Within r2SCAN on HSE06 geometries, an In_Hf-Ta_Hf pair in monoclinic HfO₂ (charge -1, spin 1/2, about C1 symmetry, nucleus: Ta with 7 O at 2.01 to 2.23 Å, part of the defect and with the most spin) is found to have a spin-up minus spin-down electron count in the atom's Voronoi cell of 0.645 electrons.